Calculated properties

According to detailed balance with unit sticking on r²SCAN+rVV10//rev-vdW-DF2, adsorbed AlCl3 on Cu(111) (remark: the same calculation in rev-vdW-DF2 missed its lab check on binding energies) has a log10 of the rate constant for desorption in s⁻¹ at 200 °C of -1.4, a log10 of the rate constant for desorption in s⁻¹ at 300 °C of 1.5 and a log10 of the rate constant for desorption in s⁻¹ at 400 °C of 3.6.

At the harmonic transition-state theory on RPBE//rev-vdW-DF2 level, CH<sub>3</sub>CCH* dissociation to CH<sub>3</sub>CC* + H* at the (0001) surface of cobalt shows a log10 of the forward rate coefficient in s⁻¹ at 200 °C of 4.2, a log10 of the forward rate coefficient in s⁻¹ at 300 °C of 5.8, a log10 of the forward rate coefficient in s⁻¹ at 400 °C of 7.0, a common logarithm of the rate constant of the back reaction in s⁻¹ per site, at 300 °C and unit coverages of 7.4 and a log10 of the fraction of gas-phase collisions with the surface that lead to reaction at 300 °C of 0.0.

At the PBE0-D3(BJ) level, the gas-phase reaction Hf(MeCp)H3 → Hf(MeCp)H2 + H shows an initial-state Hf-H bond length for the ligand that is lost of 1.852 Å, a summed Wiberg-Mayer bond order to the departing ligand of 0.83, a relaxed force constant of the cleaved bond, before cleavage of 161 N/m, a q<sub>Bader</sub>(leaving ligand) in the reactant of -0.58 e and an unrelaxed electronic dissociation energy of 344 kJ mol⁻¹.

According to rev-vdW-DF2//r²SCAN+rVV10, the reaction [C4H9O3P]H* + Mo(NtBu)2(NMe2)2 → [C4H9O3P]Mo(NtBu)2(NMe2)* + HNMe2 (Mo(NtBu)2(NMe2)2 = bis(tert-butylimido)bis(dimethylamido)molybdenum) at a full inhibitor layer of butylphosphonic acid (bound by BuPO3H2 + OH* → PC4H10O3* + H2O; 5.4 per nm²) on a-Al<sub>2</sub>O<sub>3</sub> (7.2 OH/nm²) (1.11 nm² cell) (remark: not checked against measurements; crowded by its periodic images; one patch of a glass that a learned potential made; the reference layer relaxed to a lower form; the slab has a lower form) has a transition-state energy relative to the adsorbed state of 1.19 eV.